Calculated properties

compound & space group & system & theory & remark & result \\
\hline
F6GaY & Fm-3m & - & HSE06 & - & average electron effective mass 0.59 m_e \\
RbNaCdSnS4 & I-4 & - & LDA & - & formation energy -0.9 eV/atom \\
Al2Ga2Sb3As & P3m1 & - & SCAN+rVV10 & doubtful: the cell isn't fully relaxed & average electron effective mass 0.05 m_e \\
O2Si & C2 & (010) in-plane biaxial strain of -2.4% & r2SCAN & - & energy relative to the unstrained structure 4.366 meV/atom; average in-plane stress (σxx + σyy)/2 (tensile > 0) -1.925 GPa \\
Cu2HgPbS4 & I-42m & at 4 GPa & r2SCAN & - & DOS within ~0.2 eV of EF 0.185 states/eV per atom \\
AgGaPt2 & P4/mmm & - & r2SCAN & without LO-TO splitting & highest optical phonon frequency at Γ 227 1/cm \\
CaO8TeZr2 & Cmmm & under biaxial strain of +3% in the (001) plane, other dimensions fixed & HSE06 & - & computed electronic band gap 3.6 eV \\
Au6LiAg & Cmmm & -1.5% uniaxial strain along [010] & PBEsol & - & V/N 16 Å³/atom \\
TiMnRhGe & F-43m & +0.8% biaxial strain in the (001) plane & HSE06 & without LO-TO splitting & highest optical phonon frequency at Γ 286 1/cm \\
HgB2C8P8 & P-3m1 & - & rVV10 & - & hole effective mass (harmonic mean over directions) 2.284 m_e \\
alpha-Sn & Fd-3m & - & WC & - & DOS within ~0.2 eV of EF 0.083 states/eV per atom \\
Al2BGa4P7 & R3m & - & r2SCAN & - & lattice constant a 3.779 Å; unit-cell parameter c 65.02 Å; density 3.472 g cm⁻³; average nearest-neighbour interatomic distance 2.275 Å \\
BaPo3SSr5Te2 & Cm & - & r2SCAN & - & V/N 38 Å³/atom \\
Li2NaZnF6 & Fm-3m & - & SevenNet-0 (machine-learned potential) & - & lowest ω_opt(Γ) (< 0 if imaginary) -232.9 1/cm \\
NbNiSn & F-43m & at 1.5 GPa & OFR2 & - & V/N 17 Å³/atom \\
Rb4H4TeS3 & Cm & - & LDA & - & average electron effective mass 0.36 m_e \\